## a-In–Ga–Zn–O with cation ratio In:Ga:Zn = 4:2:3, O atom (neighbours Zn at 1.93 Å (which has 4 O), Zn at 1.99 Å (4 O), Zn at 2.00 Å (4 O), In at 2.14 Å (5 O); 2.71 Å from the defect) at interstitial H (charge -1; as H on metal; nearest metals Zn at 1.8 Å, In at 1.9 Å, Zn at 3.0 Å, Zn at 3.1 Å and In at 3.2 Å)
LAK on r²SCAN geometries results
remark: such values missed their lab check; a learned potential made the glass; usually not the lowest form at this charge
quadrupole coupling C_Q of ¹⁷O: 1.73 MHz
field-gradient asymmetry η: 0.47

## a-GaZnO (Ga:Zn = 2:1), O atom (bonded to 3 Ga at 1.86 to 2.02 Å), melt-quench model no. 2, without defects
LAK on r²SCAN geometries results
remark: such values missed their lab check; a learned potential made the glass
quadrupole coupling C_Q of ¹⁷O: 3.46 MHz